Simulation summary

formula & space group & system & functional & remark & result \\
\hline
CrO₅PZn & No. 2 & gold replacing zinc, site fraction 1/4 & r2SCAN meta-GGA & - & computed widest DOS gap near the Fermi level E_F 1.622 eV; computed gap between the highest occupied and lowest unoccupied levels 0.216 eV \\
NpSi₂ & No. 15 & neutral vacancy on the neptunium sublattice, 24-atom host supercell, Si-rich regime & optPBE-vdW & doubtful: it includes the strain energy of another functional's geometry & formation enthalpy 2.33 eV \\
GePt₂Y & No. 62 & aluminum replacing germanium, site fraction 1/8 & r2SCAN meta-GGA & - & unit cell dimension a 7.352 Å; unit-cell edge length b 7.050 Å; lattice parameter c 5.625 Å; average of the 9 shortest interatomic distances from the doping site 2.718 Å; ΔV_atom/V_atom -0.035 % \\
Co₅RhRu₂ & No. 156 & - & PBEsol+DMFT & - & largest paramagnetic-state d-shell local moment at long times 0.870 μ_B; largest equal-time local magnetic moment of any d shell 1.678 μ_B \\
cinnabar (HgS) & P3221 & Pd substituting for Hg, 1 in 12 & HSE06 hybrid DFT & doubtful: it includes the strain energy of another functional's geometry & substitution energy E_sub 0.74 eV \\
Pd₈SbSe₂(100) slab & No. 12 & thickness t = 7.0 Å & HISS & doubtful: the k-mesh, or the interpolation on it, may be too coarse & E_vac − E_F 4.94 eV \\
Ag₂AlGaMg₁₂ & No. 65 & - & r2SCAN meta-GGA & - & computed energy band gap 0.00 eV \\
Ni₈PtSi₃ & No. 2 & mid pair & HSE06 hybrid DFT & doubtful: it includes the strain energy of another functional's geometry & energy of the pair relative to the two isolated defects -0.519 eV \\
Ga₃Rh₄Sc(10-10) slab & No. 166 & thickness t = 5.0 Å & HSE06 hybrid DFT & doubtful: it includes the strain energy of another functional's geometry & surface formation energy 1.96 J/m² \\
CaLaCo4P4 & P4/mmm & (101) surface, 7.1 Å film & vdW-DF-C09 & doubtful: it includes the strain energy of another functional's geometry & surface formation energy 1.64 J/m² \\
K₆O₂Se(11-20) slab & No. 162 & thickness t = 3.4 Å & HISS+SOC & doubtful: it includes the strain energy of another functional's geometry & surface formation energy 0.25 J/m² \\
As₂Ga₅N₂P & No. 160 & tellurium replacing arsenic (site 2 of 2), site fraction 1/8 & r2SCAN meta-GGA & doubtful & substitution energy E_sub 1.01 eV \\